Simulation summary

According to DFT (r2SCAN), Hf₄AlC₂ (space group Cmcm) has a bulk resistivity times mean free path along the axis where the product is largest of 26.6 ×10⁻¹⁶ Ω m².